WVS₃Se in No. 156 was studied in r2SCAN+D3(BJ), where its density of states N(E) averaged over approximately EF ± 0.4 eV equals 0.180 states/eV per atom, its spin polarization around the Fermi energy equals -47.95 % and its largest single-site spin moment (m_max) equals 0.973 μB.
Within r2SCAN+SOC, Cl substituting for C in Nb2CN in P-6m2 (1 in 8) is found to have a density of states N(E) averaged over approximately EF ± 0.4 eV of 0.348 states/eV per atom.
CaFePN in No. 129 was studied in hybrid DFT (HSE06), where its density of states N(E) averaged over approximately EF ± 0.4 eV equals 0.222 states/eV per atom.
Within HSE06+D3(BJ), Ta₂Mo₂SSe₆I in No. 6 (small pair separation) (remark: doubtful: the average over energy may be far from the value at the Fermi level itself, and can even change the other way) is found to have a density of states N(E) averaged over approximately EF ± 0.4 eV of 0.278 states/eV per atom.
Within r2SCAN+rVV10, a neutral Ni vacancy in LaScNi2Sn2 in C2/m (24-atom cell) is found to have a density of states N(E) averaged over approximately EF ± 0.4 eV of 0.579 states/eV per atom.
Within DFT (r2SCAN), Cu substituting for Ag (Cu(Ag)) in Ca-Pd-Ag compound Ca₂Pd₂Ag in No. 12 (sublattice concentration 1/6) is found to have a density of states N(E) averaged over approximately EF ± 0.4 eV of 0.329 states/eV per atom.
Within OFR2, the neutral Ta self-interstitial (Taᵢ) in yttrium zirconium tantalum nitride (Y₃Zr₃TaN₈) in No. 166 (60 atoms/cell) is found to have a density of states N(E) averaged over approximately EF ± 0.4 eV of 0.208 states/eV per atom.
Cu substituting for Au (Cu(Au)) in Mg-Rh-Au compound Mg₂RhAu in No. 123 (sublattice concentration 1/8) was studied in rVV10+SOC, where its density of states N(E) averaged over approximately EF ± 0.4 eV equals 0.320 states/eV per atom.
Ag6InAl in P4/mmm was studied in OFR2, where its density of states N(E) averaged over approximately EF ± 0.4 eV equals 0.309 states/eV per atom.
Within hybrid DFT (HSE06), Au substituting for Pt (Au(Pt)) in Ba-Pt-Zn compound Ba₂PtZn₂ in No. 12 (sublattice concentration 1/6) is found to have a density of states N(E) averaged over approximately EF ± 0.4 eV of 0.568 states/eV per atom.
the Ca-Rh-Zn compound Ca₂Rh₃Zn in No. 166 was studied in vdW-DF3-opt2, where its density of states N(E) averaged over approximately EF ± 0.4 eV equals 0.878 states/eV per atom.
Within MS-PBEl, scandium titanium phosphide (ScTi₃P₂) in No. 107 is found to have a density of states N(E) averaged over approximately EF ± 0.4 eV of 0.749 states/eV per atom.
Within DFT (PBEsol), manganese cobalt arsenide (MnCo₂As₂) in No. 164 is found to have a density of states N(E) averaged over approximately EF ± 0.4 eV of 0.847 states/eV per atom, a spin polarization around the Fermi energy of 8.31 % and a largest single-site spin moment (m_max) of 2.565 μB.
A neutral Ir monovacancy (V(Ir)) (5-fold site) in lanthanum titanium iridium silicide (La₂TiIr₃Si₄) in No. 115 (30 atoms/cell) was studied in SOGGA, where its density of states N(E) averaged over approximately EF ± 0.4 eV equals 0.632 states/eV per atom.
C substituting for S (C(S)) in yttrium tin sulfide (Y₅SnS₄) in No. 87 (sublattice concentration 1/12) was studied in DFT (r2SCAN), where its density of states N(E) averaged over approximately EF ± 0.4 eV equals 0.319 states/eV per atom.
A neutral Sc monovacancy (V(Sc)) in Sc-Co-Ni-Ga compound Sc₂CoNiGa₁₀ in No. 123 (28 atoms/cell) was studied in HISS, where its density of states N(E) averaged over approximately EF ± 0.4 eV equals 0.252 states/eV per atom.
Within r2SCAN+SOC, gadolinium ruthenium boride (GdRu₃B₂) in No. 191 is found to have a density of states N(E) averaged over approximately EF ± 0.4 eV of 0.623 states/eV per atom, a largest single-site spin moment (m_max) of 6.853 μB and a maximum magnitude of the site-projected orbital moment of 0.016 μB.
Zn substituting for Al (Zn(Al)) (8-fold site) in Rh-Co-Al compound Rh₃CoAl₄ in No. 123 (sublattice concentration 1/16) was studied in DFT (PBEsol), where its density of states N(E) averaged over approximately EF ± 0.4 eV equals 0.286 states/eV per atom and its spin polarization around the Fermi energy equals 6.58 %.
Within DFT (PBEsol), Cd substituting for In (Cd(In)) (site 1 of 5) in Cu-In compound Cu₁₁In₉ in No. 10 (sublattice concentration 1/18) is found to have a density of states N(E) averaged over approximately EF ± 0.4 eV of 0.255 states/eV per atom.
Co2Ni3Si10 in I4/mmm was studied in AM05, where its density of states N(E) averaged over approximately EF ± 0.4 eV equals 0.178 states/eV per atom.
Neutral antisite Si on the Ge sublattice (Si(Ge)) (site 2 of 2) in Ge₂Si₃C₃ in No. 6 (32 atoms/cell) was studied in DFT (r2SCAN), where its density of states N(E) averaged over approximately EF ± 0.4 eV equals 0.143 states/eV per atom.
Eu₂PI in No. 166 was studied in DFT (PBEsol) (remark: doubtful: the average over energy may be far from the value at the Fermi level itself, and can even change the other way), where its density of states N(E) averaged over approximately EF ± 0.4 eV equals 3.416 states/eV per atom.
Vanadium substituting for Ta in Ta-Pd compound Ta₂Pd₃ in No. 139 (sublattice concentration 1/10) was studied in r2SCAN+SOC, where its density of states N(E) averaged over approximately EF ± 0.4 eV equals 0.690 states/eV per atom.
Within v2-sregTM, Nb substituting for Al (Nb(Al)) in CuAl₂O₄ spinel (sublattice concentration 1/8) is found to have a density of states N(E) averaged over approximately EF ± 0.4 eV of 0.339 states/eV per atom, a spin polarization around the Fermi energy of -78.88 %, a total spin magnetic moment of the cell of 2.009 μB and a largest single-site spin moment (m_max) of 0.451 μB.